DFT results

At the PBEsol level, Pt₉CrTi₂ [P4/mmm] (-1% biaxial strain in the (110) plane) shows a DOS within ~0.4 eV of E_F of 0.697 states/eV per atom, a degree of spin polarisation around E_F of 44.28 %, a maximum site-projected spin moment of 2.992 Bohr magnetons, a strain-induced change in total energy of 4.544 meV per atom and a mean in-plane stress σ_∥ (positive = tensile) of -4.856 GPa.
According to rev-vdW-DF2, MnSrCl₄ [P2/m] (spins parallel) has a lattice parameter a of 5.762 Å, a unit-cell edge length b of 3.970 Å, a lattice parameter c of 7.001 Å, a crystallographic density D_x of 2.950 g/cm3 and an average nearest-neighbor distance of 2.611 Å.
At the SevenNet-l3i5 (machine-learned potential) level, Cu₂Co₂MoNb₃ [P4mm] shows a heat of formation of 0.0 eV per atom.
According to PBEsol, Cr3Zn3O8 [R-3m] (on the lattice of Mo3Zn3O8) has a DOS within ~0.4 eV of E_F of 0.419 states/eV per atom, a degree of spin polarisation around E_F of 98.54 % and a maximum site-projected spin moment of 2.464 Bohr magnetons.